DFT results

Task: estimate the r²SCAN+U+rVV10 result for AuFeI4 in I-4.
Answer: electron effective mass 5.50 m_e